| Compound | Theory | Remark | Result |
|---|---|---|---|
| reaction H₂O* + F* → HF* + OH* on the Mo(111) surface | harmonic transition-state theory on optB88-vdW//rev-vdW-DF2 | the same calculation in rev-vdW-DF2 missed its lab check on barriers; a lower minimum lies just before the saddle | log₁₀(k_1/s⁻¹), forward step, per site with θ = 1 for each adsorbed reactant, T = 200 °C 6.3; log₁₀(k_1/s⁻¹), forward step, per site with θ = 1 for each adsorbed reactant, T = 300 °C 7.3; log₁₀(k_1/s⁻¹), forward step, per site with θ = 1 for each adsorbed reactant, T = 400 °C 8.0 |
| the reaction cyclo[C(CH2CH3)CH2CH2CH2CH2]* → cyclo[C(CH2CH3)CH2CH2CH2CH]* + H* on Ru(0001) | harmonic transition-state theory on RPBE//rev-vdW-DF2 | the saddle is mainly another motion than the bond's breaking | log10 k_fwd (s⁻¹) at 200 °C 11.7; log10 k_fwd (s⁻¹) at 300 °C 12.0; log10 k_fwd (s⁻¹) at 400 °C 12.1; log₁₀(k_−1/s⁻¹), reverse step, per site with θ = 1 for each reacting adsorbate, T = 300 °C 4.9 |